Simulation summary

[GGA-PBEsol] Bi1 Fe1 I1 in Pmn21, -0.75% uniaxial strain along [001]: density of states within about 0.2 eV of the Fermi energy = 0.757 states/eV per atom, DOS spin polarization near E_F = -48.75 %, maximum local spin moment = 1.823 μ_B
[GGA-PBEsol] ordered NiSn0.75Si0.25 in Pm: density of states within about 0.2 eV of the Fermi energy = 0.291 states/eV per atom
[GGA-PBEsol] Co1 Se1 in P63mc, at 3 GPa: density of states within about 0.2 eV of the Fermi energy = 0.806 states/eV per atom, average Fermi velocity = 3.526 10⁵ m/s, enthalpy relative to the P63/mmc phase = 201.8 meV/atom
[GGA-PBEsol] Ir1 Ru1 Si4 in P4/mmm: density of states within about 0.2 eV of the Fermi energy = 0.547 states/eV per atom